DFT results

Si on C's site next to a vacancy of C in 4H-SiC in P63mc (4H polytype, charge +1, spin 1/2, on the quasi-cubic site of C and the quasi-cubic site of C, about C1 symmetry, nucleus: Si with 3 C at 1.84 to 1.88 Å, with the most spin) was studied in r²SCAN on HSE06 geometries (remark: the isotropic part lacks core polarization), where its isotropic HFCC of ²⁹Si equals -154 MHz and its axial spin-dipolar term b of the ²⁹Si A-tensor (A∥ = a<sub>iso</sub> + 2b) equals -25.1 MHz. Within RPBE//r²SCAN+rVV10, the reaction OctPO3H2 → C8H18O3P* + H* (by C-H scission; OctPO3H2 = octylphosphonic acid) on bare Mo(110) slab (1.54 nm² periodic slab model) (remark: r2SCAN+rVV10 missed its lab check on barriers; crowded by its periodic images) is found to have an activation energy from the adsorbed state of 1.04 eV. Within r²SCAN+rVV10, non-polar orthorhombic (Pbcn) HfO2 with Ce on 12.5% of the cation sites, with the dopants filling adjacent cation planes in turn, normal to the polar phase's a axis (Hf<sub>28</sub>Ce<sub>4</sub>O<sub>64</sub> cell at its equilibrium lattice parameters) is found to have a volume per cation of 37.06 Å^3. The reaction [C4H9O3P]H* + MoCl5 → [C4H9O3P]MoCl4* + HCl at a full inhibitor layer of butylphosphonic acid (bound by BuPO3H2 + OH* → PC4H10O3* + H2O; 5.4 per nm²) on amorphous Al<sub>2</sub>O<sub>3</sub> surface with an OH density of 7.2 nm⁻² (surface cell area 1.11 nm², p = 10 Pa) was studied in transition-state theory on rev-vdW-DF2//r²SCAN+rVV10 (remark: not checked against measurements; from a constrained structure, not a true saddle; one patch of a glass that a learned potential made; the reference layer relaxed to a lower form; the slab has a lower form; the true top may be higher; with estimated vibrations), where its E<sub>a</sub>(from adsorbed state, 400 °C) in the Arrhenius rate law equals 1.64 eV, its log k (base 10, k in s⁻¹) for the surface reaction from the adsorbed state at 400 °C equals -2.0 and its decadic logarithm of the reaction probability per incident molecule at 400 °C equals -16.1. Within r²SCAN+rVV10, HfCl4 adsorbed on a full inhibitor layer of methanesulfonic acid (bound by MeSO3H → CH3SO3* + ½ H2; 6.1 per nm²), less one molecule per cell, on bare W(110) slab (1.48 nm² periodic slab model) (remark: not checked against measurements) is found to have a molecular adsorption energy (negative if bound) of -1.28 eV. Within DD-RSH-CAM, O on Sb's site in zinc-blende GaSb in F-43m (remark: an unsure finite-size correction; spin-orbit coupling matters here, and is left out; a charge may not be stable; this method missed its lab check) is found to have a charge-state transition level (3-/-) referenced to the VBM of 0.96 eV and a charge-state transition level (3-/-) under the CBM of 0.05 eV. An O atom (bonded to 2 Si at 1.64 to 1.66 Å with an angle of 140°; 5.8 Å from the defect's centre; 1.0 Å into the amorphous SiO2 from the Si/SiO2 interface at the channel's upper face) at interstitial H (charge +1; 0.9 Å into the Si from the Si/SiO2 interface at the channel's upper face) in a stack of HfO<sub>2</sub>/SiO<sub>2</sub> gate stack on Si(001) was studied in PBEsol ΔSCF on HSE06 geometries (remark: atoms' shifts narrowly missed their lab check; one small model of the interface), where its E<sub>B</sub>(O 1s) − mean E<sub>B</sub>(O 1s, interior of defect-free a-SiO<sub>2</sub> on the upper channel face) equals -0.52 eV, its initial-state part of the O 1s shift (relative to the mean line inside the amorphous SiO2 on the channel's upper face without the defect) equals 0.31 eV and its final-state (screening) part of the O 1s shift (relative to the mean line inside the amorphous SiO2 on the channel's upper face without the defect) equals -0.83 eV. Within r²SCAN on r²SCAN+rVV10 geometries, the reaction Si-C + HF → Si-F + H-C of one molecule with one Si-C bond in SiOCN (amorphous, 11 at% H, model formula Si<sub>40</sub>O<sub>40</sub>N<sub>18</sub>C<sub>10</sub>H<sub>14</sub>) (at one 1.84 Å bond picked for a low transition state, with the attacked Si bonded to 2 O, 1 N and 1 C, and the leaving C to 4 Si at angles of 96°, 103° and 119° to the bond) (remark: not checked against measurements; the glass is a bond-switching model) is found to have a pre-reactive complex energy relative to the separated reactants (free molecule and empty glass) of -0.40 eV. Within TASK on r²SCAN geometries, F-doped SnO<sub>2</sub> (P42/mnm, 3.12% of O sites substituted, 1.7×10²¹ cm⁻³) (non-SOC calculation, ordered array of neutral impurities, host at its undoped r2SCAN lattice constants) (remark: the same calculation in HSE06 missed its lab check) is found to have an E<sub>F</sub> − E<sub>VBM</sub> of 4.043 eV, an increase in the optical gap ΔE<sub>g</sub>,opt of 1.627 eV, a conduction-electron optical mass m<sub>opt</sub> of 0.461 m_e and an unscreened plasma frequency of 2.27 eV. A Ga atom (neighbours O at 1.83, 1.84 and 1.86 Å; H at 1.65 Å; nearest metal In at 3.06 Å; 1.65 Å from the defect) at an O vacancy holding two H (charge +1; as two H on metals; the missing O was bonded to 2 In, 1 Ga and 1 Zn; nearest metals Ga at 1.7 Å, Zn at 2.0 Å, In at 2.6 Å, In at 2.9 Å and Ga at 3.1 Å) in low-density a-InGaZnO<sub>4</sub> model with ρ = 5.53 g·cm⁻³ was studied in r²SCAN (remark: a learned potential made the glass; the structure isn't a minimum in HSE06; this form is never the stable one in HSE06), where its spin-up minus spin-down s-electron count in the atomic PAW sphere equals 0.003 electrons, its p contribution to the atom's net spin in its projector augmented-wave (PAW) sphere equals 0.004 electrons and its n<sub>d</sub>↑ − n<sub>d</sub>↓ in the atom's PAW sphere equals 0.001 electrons. An O atom (bonded to C and Al, and to Si of the surface) of intact adsorbed AlMe2(OiPr) on CH<sub>3</sub>-terminated amorphous SiO<sub>2</sub> (4.1 Si-CH<sub>3</sub> nm⁻²) (at a coverage of 0.69/nm²) was studied in r²SCAN ΔSCF on r²SCAN+rVV10 geometries (remark: not checked against measurements; one small patch, and a learned potential made the glass), where its shift in oxygen 1s binding energy from that of oxygen bonded to carbon and aluminum in dimethylaluminium isopropoxide vapour equals 1.16 eV, its initial-state part of the O 1s shift (relative to O bonded to C and Al in gaseous AlMe2(OiPr)) equals 2.03 eV and its final-state (screening) part of the O 1s shift (relative to O bonded to C and Al in gaseous AlMe2(OiPr)) equals -0.87 eV. Within B2GP-PLYP-D3(BJ)//ωB97X-D3(BJ), the appearance of Cl⁺ from gaseous Y(SiH<sub>3</sub>)Cl<sub>2</sub> under electron impact (co-products: Y(SiH<sub>3</sub>)Cl + 2 e⁻) (remark: not checked against measurements) is found to have a thermochemical threshold at 0 K of 18.19 eV.